Calculated properties

| Formula | Symmetry | System | Theory | Result | experiment |
|---|---|---|---|---|---|
| MgCdHg2Se4 | No. 2 | -1.2% (010) biaxial strain | GGA-PBEsol | electron effective mass 0.39 electron masses | - |
| Ga4Se3S | P3m1 | - | PET-OMat-S+D3(BJ) (machine-learned potential) | formation energy -0.59 eV per atom | - |
| BaLaCuS2Se | Cmcm | - | GGA-PBEsol | hole mass (harmonic mean over directions) 0.642 m_e | - |
| CoPtBr6 | C2/m | spins alternating (110) planes | r²SCAN | largest spin moment on one atom 2.566 μB | - |
| ordered Ir2Si0.5Ge0.5 | No. 31 | - | r²SCAN | formation energy -0.29 eV per atom | - |
| AgZnAlSe3 | No. 9 | - | PET-OMAD-S (machine-learned potential) | bulk modulus 59 GPa | - |
| double perovskite Cs2AgAuCl6 | No. 139 | +1.6% [001] uniaxial strain | GGA-PBEsol | mean transverse strain -0.179 % | - |
| CrAs2 | No. 187 | - | SCAN | volume 16.8 Å³ per atom | - |
| Mn4Co3Ni | No. 139 | - | HSE | calculated band gap 0.00 eV | - |
| Ir8Ni3 | C2/m | - | r²SCAN | volume 13.4 Å³ per atom | - |
| ZrGeSi4N8 | No. 82 | - | GGA-PBEsol | electron effective mass 0.50 electron masses | - |
| MgSnO3 | No. 63 | - | DD-RSH-CAM | calculated band gap 5.03 eV | MgSnO3 (phase not stated): optical gap 3.38 eV (film, direct allowed, spray-deposited from 1:1 Mg:Sn solution, annealed at 500 C, Tauc plot) |
| InGaAl2Sb4 | No. 16 | - | GGA-PBEsol | lattice constant a 3.132 Å; lattice constant b 7.781 Å; lattice constant c 7.844 Å; density 6.303 g/cm³; mean distance to the nearest neighbour 2.821 Å | - |
| ordered In0.625Ga0.375N | No. 21 | - | HSE | onset of strong absorption (10 per μm) 3.657 eV; reflectance at 589 nm 23.87 %; refractive index at 589 nm 2.910; extinction coefficient at 589 nm 0.030; refractive index at 193 nm 2.913; extinction coefficient at 193 nm 2.140 | - |
| skippenite (Bi2Se2Te) | - | +3.6% [0001] uniaxial strain | r²SCAN+D3(BJ) | onset of strong absorption (10 per μm) 1.562 eV; reflectance at 589 nm 56.05 %; refractive index at 589 nm 5.851; extinction coefficient at 589 nm 2.513; refractive index at 193 nm 1.000; extinction coefficient at 193 nm 1.543 | - |
| Sc4Te3S4 | C2/m | - | M06-HF | calculated smallest direct gap 6.549 eV | - |